Computed values

compound & space group & system & theory & remark & result & experimental value \\
\hline
ZrGeSiN4 & Imma & +1% biaxial strain in the (001) plane & DFT (r2SCAN) & - & cell length a 6.015 angstrom; b-axis lattice constant 6.031 angstrom; c lattice constant 8.365 angstrom; crystallographic density D$_x$ 5.428 g cm⁻³; average nearest-neighbour interatomic distance 1.897 angstrom; shortest N–X distance (X in the first shell) 1.762 angstrom & - \\
CrPt$_3$As$_2$ & Ibam & - & PET-OMat-S (machine-learned potential) & not the ground state & lowest zone-center optical phonon frequency (negative if imaginary) -27.78 cm-1 & - \\
Hf$_3$CrN$_4$ & R$\bar{3}$m & - & SevenNet-0 (machine-learned potential) & - & heat of formation -1.4 eV per atom & - \\
SrHg$_2$InBi & C2/m & +1% biaxial strain in the (010) plane & vdW-DF & - & V/N 32 Å3/atom & - \\
huntite-type YAl$_3$B$_4$O$_{12}$ & - & at 4 GPa & HSE06+BSE & - & exciton binding energy (lowest direct state) 1.385 eV; energy of the first bright exciton 6.457 eV; index of refraction n at a wavelength of 589 nm accounting for electron-hole attraction 1.820 & YAl3B4O12 (R32) at ambient pressure: refractive index 1.7553 (at 1064 nm, in the basal plane) \\
GeBiSe3 & R-3 & - & evGW@r2SCAN & - & theoretical minimum direct band gap 1.308 eV & - \\
Hf$_2$V$_2$C$_3$N & R$\bar{3}$m & - & DFT (r2SCAN) & - & theoretical energy band gap 0.0 eV & - \\
CuAgIrBr$_6$ & R3 & +2.4% biaxial strain in the (0001) plane, other dimensions held & r2SCAN+D3(BJ) & - & average nearest-neighbour interatomic distance 2.552 angstrom; shortest Cu–X distance (X in the first shell) 2.648 angstrom; longest Cu bond length in the first coordination shell 2.674 angstrom & - \\
WSn4C5 & P3m1 & - & BEEF-vdW & - & DOS near E$_F$ (about ±0.2 eV) 0.278 states/eV per atom & - \\
TiRuRhTl & F$\bar{4}$3m & - & DFT (r2SCAN) & - & V/N 16 Å3/atom & - \\
CuHg2InS4 & Cm & - & PET-MAD-S 1.6 (machine-learned potential) & - & modulus of rigidity (Hill average) 17.69 GPa; Young's modulus E in the Hill approximation 48.17 GPa; ν$_{VRH}$ 0.362; polycrystalline longitudinal sound velocity 3.615 km s⁻¹; transverse elastic wave velocity in the polycrystal 1.682 km s⁻¹; Debye temperature (elastic) 196.9 K & - \\
C$_2$H$_6$Cl$_5$SeTa & Cmc2$_1$ & at 0.5 GPa & r2SCAN+D3(BJ) & doubtful & electron band mass 4.42 m₀ & - \\